Computed values

Task: estimate the r2SCAN+U result for K2NaNpBr6 [P21/c].
Answer: magnetisation μ0M 0.14 T

Task: estimate the r²SCAN result for CaVNiP2 [#119] (remark: metallic, and in good metals electrons carry most of the heat).
Answer: K/μ 1.90, longitudinal sound velocity 5.37 km s⁻¹, sound velocity vT (shear mode) 2.99 km s⁻¹, Debye-averaged speed of sound 3.33 km s⁻¹, θD 389 K and κL,min 0.97 W/m-K

Task: estimate the r²SCAN result for La2Cu5Si3 [#72].
Answer: mean Bader charge on lanthanum atoms 1.55 e, mean Bader charge on copper atoms -0.37 e and mean Bader charge on silicon atoms -0.42 e

Task: estimate the r2SCAN+rVV10 result for PrBi [#225].
Answer: mean Bader charge on praseodymium atoms 1.55 e and mean Bader charge on bismuth atoms -1.55 e